Simulation summary

| Crystal | Space group | System | Theory | Remark | Result |
|---|---|---|---|---|---|
| Sr3BiO6 | R-3 | Sn substituting for Bi (site 2 of 2), 1 in 4 | PBEsol | - | density of states within about 0.4 eV of the Fermi level 0.970 states/eV per atom |
| FeCoRu2Ga4 | I4mm, no. 107 | - | r2SCAN | doubtful | density of states within about 0.4 eV of the Fermi level 0.541 states/eV per atom; spin polarisation near the Fermi level -14.53 %; largest spin moment on one atom 2.581 μB; energy of mixing from FeCo3Ga4 and FeRu3Ga4 in the P4/mmm structure 8.855 meV/atom |
| Mn4InCo7Si4 | Amm2, no. 38 | middle pair | PBEsol | - | density of states within about 0.4 eV of the Fermi level 0.438 states/eV per atom; spin polarisation near the Fermi level 15.98 %; net spin moment of the cell 40 μB; largest spin moment on one atom 3.051 μB |
| Ta3Nb2Pt | Cmmm, no. 65 | - | PBEsol | - | density of states within about 0.4 eV of the Fermi level 0.794 states/eV per atom |
| La2CuZn4Al3 | P-4m2, no. 115 | neutral antisite Al on the La sublattice, 30-atom cell | r2SCAN | - | density of states within about 0.4 eV of the Fermi level 0.404 states/eV per atom |
| ZrIn2Ga | P4/mmm, no. 123 | neutral antisite In on the Ga sublattice, 32-atom cell | r2SCAN+SOC | - | density of states within about 0.4 eV of the Fermi level 0.405 states/eV per atom |
| ordered W0.5Mo0.5Ge0.5Si1.5 | P4mm, no. 99 | neutral antisite Ge on the Mo sublattice, 24-atom cell | SCAN | - | density of states within about 0.4 eV of the Fermi level 0.287 states/eV per atom |
| Ti3S5Te | P3m1, no. 156 | Sb replacing Te, 1 in 4 | r2SCAN+D3(BJ) | - | density of states within about 0.4 eV of the Fermi level 0.347 states/eV per atom |